Calculated properties

monoclinic Mo$_{2}$S$_{3}$Se in P2$_{1}$/m, ultrathin sheet, 1L nanosheet | r²SCAN+rVV10 (remark: doubtful) | m$_{h}$* (harmonic average over directions): 3.144 m₀
tetragonal Ba$_{2}$MoWO$_{8}$ in I$\bar{4}$ | PBEsol (remark: doubtful) | m$_{h}$* (harmonic average over directions): 3.000 m₀
trigonal ZnSiN$_{2}$ in P3m1 | PBE | m$_{h}$* (harmonic average over directions): 0.580 m₀ | polycrystalline shear modulus in the Voigt-Reuss-Hill approximation: 91.52 GPa | E$_{Hill}$: 232.1 GPa | elastic constant C$_{11}$: 299.5 GPa | elastic constant C$_{12}$: 113.2 GPa
monoclinic WMoS$_{2}$Se$_{2}$ in Cm, ultrathin sheet, 1L nanosheet | LDA (VWN) | m$_{h}$* (harmonic average over directions): 0.509 m₀
ScInGe2O7 in C2 | r2SCAN | m$_{h}$* (harmonic average over directions): 1.592 m₀
MoW$_{3}$Se$_{6}$Te$_{2}$, ultrathin sheet | PBE | m$_{h}$* (harmonic average over directions): 0.488 m₀
monoclinic Sc$_{4}$InAl$_{2}$GaN$_{8}$ in P2/m | r2SCAN | m$_{h}$* (harmonic average over directions): 0.325 m₀
BiSbSeTe2 in P2/m, sheet, 1 layer | optB88-vdW (remark: doubtful) | m$_{h}$* (harmonic average over directions): 0.269 m₀
Cs2SiAsP in Ima2 | PBEsol | m$_{h}$* (harmonic average over directions): 0.676 m₀ | ΔE$_{mix}$ vs. Ibam Cs$_{2}$SiP$_{2}$ and Ibam Cs$_{2}$SiAs$_{2}$: 2.435 meV/atom
InGaSe$_{2}$, ultrathin sheet | PBEsol | m$_{h}$* (harmonic average over directions): 2.700 m₀
tetragonal TiSiO$_{4}$ in I4$_{1}$md | vdW-DF2 | m$_{h}$* (harmonic average over directions): 1.615 m₀
2H-WTe$_{2}$, ultrathin sheet, 3-layer slab | rev-vdW-DF2 (remark: doubtful) | m$_{h}$* (harmonic average over directions): 0.418 m₀